When Si_{Al} (12-fold site) in Al2CuIr (space group Cmme, No. 67) (1 out of 24) is calculated with DFT (LDA), the density of states N(E) averaged over approximately EF ± 0.4 eV is 0.143 states/eV per atom.
We ran r²SCAN+rVV10+SOC on a neutral Au-on-Pd antisite in Ca2Pd3Au (space group R-3m) (24-atom cell) and found that its density of states N(E) averaged over approximately EF ± 0.4 eV is 0.396 states/eV per atom.
When Au2Ag7Sn3 (space group Amm2) is calculated with DFT (PBEsol) (remark: doubtful), the density of states N(E) averaged over approximately EF ± 0.4 eV is 0.314 states/eV per atom.
When V_{N}⁰ (next to 2 Mo and 4 W) in ordered W0.5Mo1.5N (space group P-4m2, No. 115) (periodic cell with 24 atoms) is calculated with DFT (r2SCAN), the density of states N(E) averaged over approximately EF ± 0.4 eV is 0.579 states/eV per atom.
When W_{Pu} in PuSb (plutonium antimonide) (space group Fm-3m, No. 225) (x_W = 25%) is calculated with hybrid DFT (HSE06), the density of states N(E) averaged over approximately EF ± 0.4 eV is 0.317 states/eV per atom, the spin polarization near the Fermi level is 77.89 %, the net μ_spin per cell is 17.98 Bohr magnetons and the max. atomic spin moment ms is 4.841 Bohr magnetons.
When NSi3Zr5 (space group P63/mcm, No. 193) is calculated with DFT (PBEsol), the density of states N(E) averaged over approximately EF ± 0.4 eV is 0.441 states/eV per atom.
We ran TM on Ga_{Pt} (4-fold site) in IrLa2Pt3Si4 (space group P-4m2, No. 115) (1 out of 12) and found that its density of states N(E) averaged over approximately EF ± 0.4 eV is 0.473 states/eV per atom.
We ran HSEsol on Au substituting for Zn in Ca2Zn3Al (space group P63/mmc) (1 in 18) and found that its density of states N(E) averaged over approximately EF ± 0.4 eV is 0.324 states/eV per atom.
We ran hybrid DFT (HSE06) on TaSn2 (space group I4/mcm) and found that its density of states N(E) averaged over approximately EF ± 0.4 eV is 0.432 states/eV per atom.
We ran hybrid DFT (HSE06) on Ir3Co (space group Pmmm) and found that its density of states N(E) averaged over approximately EF ± 0.4 eV is 0.565 states/eV per atom, its spin polarization near the Fermi level is 5.49 % and its max. atomic spin moment ms is 2.256 Bohr magnetons.
We ran DFT (r2SCAN) on Mo_{Ta} in Ni3Ta (space group P63/mmc, No. 194) (1 out of 6) and found that its density of states N(E) averaged over approximately EF ± 0.4 eV is 0.565 states/eV per atom.
We ran DFT (PBEsol) on S_{N} in Ga2In2NSb3 (space group C2, No. 5) (1 out of 4) and found that its density of states N(E) averaged over approximately EF ± 0.4 eV is 0.128 states/eV per atom.
When B_{C} (site 2 of 4) in C7MoNb4Ta2 (space group R-3m, No. 166) (x_B = 14.3%) is calculated with optB88-vdW, the density of states N(E) averaged over approximately EF ± 0.4 eV is 0.405 states/eV per atom.
When FeMg8Pd8Pt11 (space group Cm, No. 8) is calculated with HISS, the density of states N(E) averaged over approximately EF ± 0.4 eV is 0.323 states/eV per atom, the spin polarization near the Fermi level is -5.01 % and the max. atomic spin moment ms is 3.601 Bohr magnetons.
We ran optB88-vdW on ordered Zr1.5Ti0.5CSn (space group P3m1, No. 156) and found that its density of states N(E) averaged over approximately EF ± 0.4 eV is 0.442 states/eV per atom.
We ran DFT (r2SCAN) on Pt substituting for Ir in A15 V3Ir (space group Pm-3n) (1 in 8) and found that its density of states N(E) averaged over approximately EF ± 0.4 eV is 0.768 states/eV per atom.
We ran DFT (PBEsol) on V_{Ca}⁰ in Ca2InNi4Sb3 (space group P-4m2, No. 115) (periodic cell with 30 atoms) and found that its density of states N(E) averaged over approximately EF ± 0.4 eV is 0.582 states/eV per atom.
When AgCu3 (space group P4/mmm, No. 123) is calculated with optB86b-vdW, the density of states N(E) averaged over approximately EF ± 0.4 eV is 0.288 states/eV per atom.
We ran DFT (LDA) on ordered Ba1.5Sr0.5Au3 (space group Amm2, No. 38) and found that its density of states N(E) averaged over approximately EF ± 0.4 eV is 0.458 states/eV per atom.
When B_{C} (site 2 of 2) in CMoTi (space group R3m, No. 160) (1 out of 8) is calculated with MS-PBEl, the density of states N(E) averaged over approximately EF ± 0.4 eV is 0.722 states/eV per atom.
We ran MVS on WP2 (space group Cmc21) and found that its density of states N(E) averaged over approximately EF ± 0.4 eV is 0.164 states/eV per atom.
We ran DFT (PBEsol) on S2Sc4Ta (space group Cmcm, No. 63) and found that its density of states N(E) averaged over approximately EF ± 0.4 eV is 0.885 states/eV per atom, its VRH shear modulus G is 39.62 GPa, its Hill-averaged Young's modulus is 103.8 GPa, its max. Γ phonon freq. (computed cell) is 370.1 cm-1, its polycrystalline Poisson's ratio ν (Hill average) is 0.310 and its longitudinal sound speed in the polycrystalline material is 5.279 km/s.
We ran DFT (r2SCAN) on Cu_{Co} in CoIr7 (space group Fm-3m, No. 225) (1 out of 4) and found that its density of states N(E) averaged over approximately EF ± 0.4 eV is 0.854 states/eV per atom, its spin polarization near the Fermi level is -4.46 % and its max. atomic spin moment ms is 2.280 Bohr magnetons.
When Cd_{Al} in AlAuCu2S4 (space group I-42m, No. 121) (1 out of 4) is calculated with r²SCAN+SOC, the density of states N(E) averaged over approximately EF ± 0.4 eV is 0.612 states/eV per atom.